DFT results

| crystal | system | theory | remark | ε(0/-1) − E_VBM, a-HfO2 [eV] |
|---|---|---|---|---|
| interstitial H near the a-HfO2/a-Al2O3 interface | 0.8 Å inside a-Al2O3 from interface 2, coordinated by 1 O (q = +1) or 2 Hf (q = -1) | HISS | one site in one model; a metastable level in HSE06; the H stays a proton, with its electrons on the stack's own atoms; not converged with the cell's size; a charge may be bound only by the small cell; the same calculation in HSE06 missed its lab check | 2.25 |